DFT results

When a zirconium substitutional in cubic diamond (carbon) (charge -1, spin 1/2, about D2d symmetry, nucleus: C with 4 C at 1.48 to 1.57 Å, 2.61 Å from the atom with the most spin, mean of 8 alike) is calculated with DD-PBE0 on HSE06 geometries, the ¹³C isotropic hyperfine parameter a_iso is 54.0 MHz, the ¹³C anisotropic hyperfine parameter b (A∥ = a + 2b) is 0.98 MHz and the net spin within the atom's Voronoi cell is 0.016 electrons.
When Cl on C's site next to Ga on Si's site in 4H-SiC [P63mc] (4H polytype, charge -1, spin 1/2, on the hexagonal site of C and the hexagonal site of Si, about C1 symmetry, nucleus: C with 4 Si at 1.87 to 1.90 Å, 4.38 Å from the atom with the most spin) is calculated with DD-PBE0 on HSE06 geometries, the ¹³C isotropic hyperfine parameter a_iso is 23.9 MHz, the ¹³C anisotropic hyperfine parameter b (A∥ = a + 2b) is 1.35 MHz and the net spin within the atom's Voronoi cell is 0.015 electrons.